Ta2AlC [P63/mmc], Mn migration by the vacancy mechanism, on Al's site, paired with a vacancy of Al by r2SCAN meta-GGA (remark: this method missed its lab check) => activation energy of diffusion at a fixed vacancy concentration 1.00 eV
WC [P6̄m2], vacancy-mediated migration of Ir, on C's site, paired with a vacancy of C by RPBE on r2SCAN geometries (remark: the same calculation in r2SCAN missed its lab check) => activation energy of diffusion at a fixed vacancy concentration 2.48 eV